| Formula | Space group | Method | Result | observed |
|---|---|---|---|---|
| Mo2AuN(0001) slab | R-3m | the study of adsorption in HSE06+D4 (starting from r2SCAN's structures) | HSE06-D4 E_ad of H 0.24 eV | - |
| CaHfN2 | Fd-3m | DFT (r2SCAN) | bulk modulus 185 GPa | - |
| Ga2AlGe3As3O18 | P312 | DFT (r2SCAN) | net magnetic moment μ 0.0 Bohr magnetons per atom | - |
| rock-salt ThN | Fm-3m | r2SCAN+rVV10 | crystal density 11.93 g/cm^3; cohesive energy 7.37 eV atom⁻¹; density of states at the Fermi energy 0.503 per eV per atom | density 11.9 g/cm³, cohesive energy 1426 kJ/mol (heats of formation) |